Computed values

According to r²SCAN, Al$_4$C$_5$Zr$_2$ [R-3m] has a modulus of rigidity of 138 GPa and a Young's modulus of 335 GPa.
According to PBE, KCr2F5 [P4/mmm] has a theoretical density of 3.57 g cm⁻³, a decomposition energy (negative if stable) of 107 meV/atom and a cohesive energy of the solid of 4.27 eV per atom.
At the r2SCAN+U level, CrIrLaO$_6$ [P312] shows a ΔE$_f$ of -2.16 eV per atom.
At the r2SCAN+rVV10 level, HfNNaO [P2/m] shows a magnetic moment of 0.00 μB/atom.
At the HSE06 level, Nb4Rh5As5 [I-4] shows a calculated band-gap energy of 1.47 eV.
At the PET-OMat corrected by r2SCAN, by heating in classical dynamics level, LaN$_2$Pr [P3m1] (temperature: 1200) shows a transition temperature T$_{tr}$ for the first symmetry change of the mean structure (MD, DFT-corrected interatomic potential) of 562 K.
At the r2SCAN with spin-orbit coupling in second variation level, Br$_6$CrK$_2$Li [P-3m1] shows an orbital magnetic moment of the most magnetic atom (r2SCAN) of 0.014 μ_B.
According to r²SCAN, AuPbPd [Pnma] has a ΔE$_f$ of -0.18 eV per atom.
At the PBEsol level, AuNi$_4$Yb [F-43m] shows a PBEsol band gap excluding f states (at the Hubbard-I valence) of 0.0 eV.
At the r²SCAN level, BiCs$_2$F$_6$Li [Fm-3m] shows a ΔE$_f$ of -2.87 eV per atom.
According to r2SCAN+U, rhombohedral Pb2MnWO6 [R-3, rhombohedral] has a theoretical density of 9.38 g cm⁻³ and a decomposition energy (negative if stable) of 9 meV/atom.
According to r²SCAN, LiNaO$_7$Si$_3$ [Pca2$_1$] has an atomic volume of 12.7 Å^3/atom.
At the HSE06 level, trigonal RhLiRb2Br6 [P-3m1] shows a calculated band-gap energy of 2.83 eV.
At the PBE level, BeP$_2$O$_6$ (beryllium metaphosphate) [I4$_1$22] shows a ΔE$_f$ of -2.19 eV per atom.
According to HSE06, on the structure from r2SCAN, of the electrons alone, at long wavelengths, B2CS [Pna21] has a refractive index n (HSE06) of 2.668 and a HSE06 birefringence of 0.084.
At the r2SCAN+D4 level, La4C2TeCl2 [P-3m1] shows a calculated band-gap energy of 0.45 eV.
At the r2SCAN+rVV10 level, Cu$_3$In$_3$Se$_8$Si [P-4] shows a magnetic moment of 0.00 μB/atom.
According to r2SCAN+U, INa$_2$O$_7$V [Pmna] has a theoretical density of 3.34 g cm⁻³.
According to r²SCAN, YSe2 [P21/c] has a theoretical density of 5.87 g cm⁻³, a decomposition energy (negative if stable) of 23 meV/atom and a cohesive energy of the solid of 4.87 eV per atom.
At the r2SCAN+rVV10 level, Hf$_2$Nb$_2$S$_5$ [P3m1] shows a calculated band-gap energy of 0.00 eV.
According to r2SCAN+rVV10, AgTe$_2$Y [P-3m1] has a theoretical density of 6.62 g cm⁻³, a decomposition energy (negative if stable) of 6 meV/atom and a cohesive energy of the solid of 4.21 eV per atom. As measured, AgTe2Y (trigonal, CuScS2 type, P3m1) has a density of 6.6 g/cm³ (X-ray).
At the r²SCAN level, MgMn$_2$N$_2$ [C2/m] shows a theoretical density of 5.14 g cm⁻³, a decomposition energy (negative if stable) of -14 meV/atom, a cohesive energy of the solid of 4.25 eV per atom and a total density of states (TDOS) at E$_F$ of 0.23 per eV per atom.
At the r²SCAN level, LaF$_3$ (lanthanum trifluoride) [I4/mmm] shows a ΔE$_f$ of -4.37 eV per atom. Measurements on LaF3 (hexagonal, P-3c1) find a formation enthalpy of -1700 kJ/mol (298 K).
At the r²SCAN level, C$_2$MgN$_2$ [P-3m1] shows an atomic volume of 15.5 Å^3/atom.